Crystal  Symmetry  Case  Theory  Remark  Refractive index at 589 nm, if that lies below the direct gap  Birefringence at 589 nm, if that lies below the direct gap
BiSb3O8  C2  gap: HSE06, wavelength: 589, thickness: 500  r2SCAN+rVV10 with independent particles and HSE06's gap, at 589 nm  -  2.23  0.106
BaAlF5  P212121  gap: HSE06, wavelength: 589, thickness: 500  r2SCAN with independent particles and HSE06's gap, at 589 nm  -  1.48  0.009
Ra3Dy4O9  R32  gap: HSE06, wavelength: 589, thickness: 500  PBE with independent particles and HSE06's gap, at 589 nm  4f levels left out  2.05  0.057
Na2Sr(OH)2S·6H2O  P4mm  gap: HSE06, wavelength: 589, thickness: 500  r2SCAN+rVV10 with independent particles and HSE06's gap, at 589 nm  -  1.66  0.009
Ba7O2H7Cl3  R3m  gap: HSE06, wavelength: 589, thickness: 500  r2SCAN+rVV10 with independent particles and HSE06's gap, at 589 nm  -  1.96  0.041
BiAlO3  Cm  gap: HSE06, wavelength: 589, thickness: 500  r2SCAN with independent particles and HSE06's gap, at 589 nm  -  2.32  0.183
Cs2TlScF6  I4/m  gap: HSE06, wavelength: 589, thickness: 500  r2SCAN with independent particles and HSE06's gap, at 589 nm  -  1.63  0.001
Ba2SbBSe5  C2  gap: HSE06, wavelength: 589, thickness: 500  r2SCAN+rVV10 with independent particles and HSE06's gap, at 589 nm  -  2.63  0.358
LuYTaVO8  I-4  gap: HSE06, wavelength: 589, thickness: 500  r2SCAN with independent particles and HSE06's gap, at 589 nm  -  2.16  0.093
Ba5Ta4O15  P-3m1  gap: G0W0, wavelength: 589, thickness: 500  r2SCAN with independent particles and G0W0's gap, at 589 nm  -  2.06  0.080
GdOF  I4/m  gap: HSE06, wavelength: 589, thickness: 500  r2SCAN with independent particles and HSE06's gap, at 589 nm  -  1.63  0.069
RbAuBr4  P21/c  gap: HSE06, wavelength: 589, thickness: 500  r2SCAN+rVV10 with independent particles and HSE06's gap, at 589 nm  -  2.43  0.368
KMnVO4  P321  gap: HSE06, wavelength: 589, thickness: 500  r2SCAN+U with independent particles and HSE06's gap, at 589 nm  -  1.93  0.027
Ba2AlH7  C2/c  gap: G0W0, wavelength: 589, thickness: 500  r2SCAN with independent particles and G0W0's gap, at 589 nm  -  1.92  0.033
Cs2TiS3  Cmcm  gap: HSE06, wavelength: 589, thickness: 500  r2SCAN+rVV10 with independent particles and HSE06's gap, at 589 nm  -  2.56  0.783
KPd3Br7  R3  gap: HSE06, wavelength: 589, thickness: 500  r2SCAN+rVV10 with independent particles and HSE06's gap, at 589 nm  -  3.30  0.529
BeCr12GeO21  R3  gap: own, wavelength: 589, thickness: 500  r2SCAN+U with independent particles and r2SCAN+U's gap, at 589 nm  -  2.52  0.047
NaSi2BO6  C2  gap: HSE06, wavelength: 589, thickness: 500  r2SCAN with independent particles and HSE06's gap, at 589 nm  -  1.53  0.008
NaRhO2  Fd-3m  gap: G0W0, wavelength: 589, thickness: 500  r2SCAN with independent particles and G0W0's gap, at 589 nm  -  2.48  0.000
Cs3PO3S  P21/m  gap: HSE06, wavelength: 589, thickness: 500  r2SCAN with independent particles and HSE06's gap, at 589 nm  -  1.78  0.062
Rb5NaSe3  Amm2  gap: G0W0, wavelength: 589, thickness: 500  r2SCAN+rVV10 with independent particles and G0W0's gap, at 589 nm  -  1.90  0.019
LaScSe3  Pnma  gap: HSE06, wavelength: 589, thickness: 500  r2SCAN with independent particles and HSE06's gap, at 589 nm  -  3.09  0.120
Cs2NaInH6  R-3m  gap: G0W0, wavelength: 589, thickness: 500  r2SCAN with independent particles and G0W0's gap, at 589 nm  -  1.82  0.003
ZnS2O7  P21  gap: HSE06, wavelength: 589, thickness: 500  r2SCAN with independent particles and HSE06's gap, at 589 nm  -  1.61  0.012